Computed values

HfZrTiS6, Cl substituting for S (next to 2 Hf and 1 Zr) in a sheet, 3.33% Cl
functional: r2SCAN+rVV10
ionization potential (IP): 5.63 eV

Ag2Ba2CaS4(010) surface (C2/m), film thickness 4.0 Å
functional: HSE06
ionization potential (IP): 4.46 eV

Hf4ZrS4Se6 (Cm), sheet, 2 layers
functional: r2SCAN+D3(BJ)
ionization potential (IP): 6.08 eV

Ag3LiO6Ru2(010) surface (C2/m), film thickness 4.4 Å
functional: HSE12
remark: doubtful: this k-mesh is coarse for a metal
ionization potential (IP): 5.89 eV

CdI2O2Pb2 (C2/m), ultrathin sheet, thickness 1 layer
functional: r2SCAN
ionization potential (IP): 5.87 eV

Al2GeMgO6(110) surface (C2/c), film thickness 12.5 Å
functional: HISS
ionization potential (IP): 8.19 eV

Ga2Al2P3As (P3m1), (11-20) surface, 9.7 Å film
functional: HISS+SOC
ionization potential (IP): 6.20 eV

F6PbZr(110) surface (Cmme), film thickness 12.5 Å
functional: r2SCAN
ionization potential (IP): 8.80 eV

BaBi2O6(10-11) surface (P-31m), film thickness 11.1 Å
functional: HSE06
ionization potential (IP): 7.91 eV

CdInSbS (R3m), (11-20) surface, 6.6 Å film
functional: HSEsol
ionization potential (IP): 5.53 eV

As2Mg, film, in (001) orientation,, approximately 8 Å thick, with Bi on the outermost As sites
functional: HSE06
ionization potential (IP): 4.60 eV

Cd5O6Zn(010) surface (C2/m), film thickness 4.9 Å
functional: HISS
ionization potential (IP): 5.26 eV

θ-Al2O3 (C2/m), (100) surface, 22.9 Å film
functional: r2SCAN
ionization potential (IP): 7.07 eV

MgO2Zn(100) surface (Pmmn), film thickness 9.0 Å
functional: LDA
ionization potential (IP): 4.84 eV

CdZnSSe (Pm), (010) surface, 18.1 Å film
functional: r2SCAN
ionization potential (IP): 5.98 eV

As2In5PSb2(100) surface (I-4m2), film thickness 6.6 Å
functional: r2SCAN
ionization potential (IP): 4.79 eV

Al6Se5Te, ultrathin sheet
functional: r2SCAN
ionization potential (IP): 5.48 eV

AtBaH(100) surface (P4/nmm), film thickness 9.4 Å
functional: PBEsol
ionization potential (IP): 4.44 eV

AsFrK2(110) surface (Fm-3m), film thickness 5.9 Å
functional: PBEsol
ionization potential (IP): 2.00 eV

epsilon-InSe, ultrathin sheet, 3-layer-thick film
functional: SCAN
ionization potential (IP): 5.72 eV

MgPb2SSe2(11-20) surface (P3m1), film thickness 10.2 Å
functional: HSE06
ionization potential (IP): 5.18 eV

CsF4Sb(100) surface (C2), film thickness 11.3 Å
functional: PBEsol
ionization potential (IP): 6.69 eV

LiSe2Tb(11-20) surface (R-3m), film thickness 4.0 Å
functional: HISS
ionization potential (IP): 6.29 eV

Na5InO4 (Pmmn), (010) surface, 15.2 Å film
functional: r2SCAN
ionization potential (IP): 3.75 eV

Cl3Co (P-31m), ultrathin sheet, 3-layer-thick film
functional: r2SCAN+rVV10
ionization potential (IP): 7.11 eV

AsBr6KLi2(11-20) surface (R-3), film thickness 13.4 Å
functional: HSE06
ionization potential (IP): 7.31 eV

CGe3Si4(100) surface (I-42m), film thickness 13.1 Å
functional: r2SCAN+SOC
ionization potential (IP): 4.96 eV

AuRbS2Se(001) surface (C2/c), film thickness 13.7 Å
functional: r2SCAN
ionization potential (IP): 5.10 eV

Mo3ReS10Ta (Cm), ultrathin sheet, 2-layer-thick film
functional: HSE06+D3(BJ)
remark: doubtful
ionization potential (IP): 5.47 eV

BrHK2O(010) surface (P2_1/m), film thickness 6.3 Å
functional: PBEsol
ionization potential (IP): 4.51 eV

NaP, film, in (001) orientation,, approximately 10 Å thick, with K on the outermost Na sites
functional: LDA
ionization potential (IP): 1.94 eV

alpha-cristobalite GeO2(001) surface (P4_12_12), film thickness 7.2 Å
functional: r2SCAN+D3(BJ)
ionization potential (IP): 8.32 eV